Computed values

scandium indium telluride ScInTe2 (space group R-3m) by HSE06 → computed electronic band gap 0.00 eV